[LDA] monoclinic Cd2Pb4S3Se3 [C2/m, no. 12], (010) slab, t_film = 6.2 Å (remark: doubtful: it includes the strain energy of another functional's geometry): surface energy = 0.8 J m⁻²
[PBEsol] orthorhombic titanium monosilicide (TiSi) [Cmmm, no. 65], (100) slab, t_film = 9.0 Å: surface energy = 1.8 J m⁻²
[r²SCAN] Tl2Se3 [C2/c], (010) surface, 9.4 Å film: surface energy = 0.2 J m⁻²
[PET-MAD-S 1.6 (machine-learned potential)] rhombohedral ZrYHCl [R3m, no. 160], (11-20) slab, t_film = 3.5 Å: surface energy = 1.1 J m⁻²